DFT results

Calculations on Pd3Si4 (space group R-3m) with r²SCAN yield an E$_{f}$ of -0.3 eV atom⁻¹.